{"compound": "a-HfO₂ with a surface OH coverage of 6.7 per nm²", "system": "reaction [C6H6N]* + GaCl3 → Cl* + [C6H6N]GaCl2 at a full inhibitor layer of aniline (bound by aniline + OH* → C6H6N* + H2O; 4.2 per nm²), A = 1.19 nm² per cell", "method": "r²SCAN+rVV10", "remark": "not checked against measurements; one patch of a glass that a learned potential made", "reaction energy (from the separated reactants to the separated products) [eV]": -0.15}
{"compound": "bare TiN(100) surface", "system": "reaction C2H5S* → C2H4 + S* + H* at a full inhibitor layer of diethyl sulfide (bound by Et2S → C2H5S* + C2H5*; 2.2 per nm²), A = 1.78 nm² per cell", "method": "transition-state theory on optB88-vdW//r²SCAN+rVV10", "remark": "r2SCAN+rVV10 missed its lab check on layers' densities and losses; with estimated vibrations", "Arrhenius activation energy of the forward reaction (250 °C) [eV]": 1.85, "log10 of the rate constant of the forward reaction in s⁻¹ (250 °C)": -4.3, "log10 of the reverse rate constant in s⁻¹ (250 °C)": 8.7, "Arrhenius activation energy of desorption of the gaseous product (250 °C) [eV]": 0.40, "log10 of the rate constant of desorption of the gaseous product in s⁻¹ (250 °C)": 11.7}
{"compound": "clean tungsten (110) surface", "system": "tetrakis(dimethylamido)hafnium adsorbed on a full inhibitor layer of butylsilane (bound by SiH3(nBu) → SiC4H11* + ½ H2; 4.7 per nm²), A = 1.48 nm² per cell", "method": "optB88-vdW//r²SCAN+rVV10", "remark": "not checked against measurements", "molecular adsorption energy (negative if bound) [eV]": -0.85}